DFT results

According to PBE0-D3(BJ), the gas-phase reaction Cu(nacnac)(CO) → Cu(nacnac) + CO (nacnac: N,N'-dimethyl-2,4-pentanediiminato) (remark: this method missed its lab check) has a bond dissociation enthalpy at 298 K of 140.9 kJ/mol and a molar reaction entropy Δ_rS_m at 298 K and 1 bar of 151 J/(mol K).